Simulation summary

Task: estimate the r²SCAN result for Ba2LuWO6 (Fm-3m).
Answer: mean atomic volume 15 Å³ per atom

Task: estimate the r²SCAN result for intermetallic Mn<sub>2</sub>Ni<sub>2</sub>IrGa<sub>5</sub> (P4/mmm).
Answer: mean atomic volume 13 Å³ per atom